First-principles data

amorphous InGaZnO4, Ga atom (bonded to 5 O; 3.94 Å from the defect) at interstitial H (charge +1; as a hydroxyl; nearest metals Zn at 2.3 Å, Zn at 2.4 Å, Zn at 2.5 Å, In at 2.5 Å and In at 2.7 Å); r²SCAN (remark: not checked against measurements; a learned potential made the glass; without the cell's charged background, about 0.2 eV higher per unit of positive charge; with the core hole its sign may differ); initial-state ΔBE(Ga 1s) vs. the Ga mean in the defect-free film: -0.20 eV; defect-induced initial-state shift in the Ga 1s binding energy of the same atom: 0.02 eV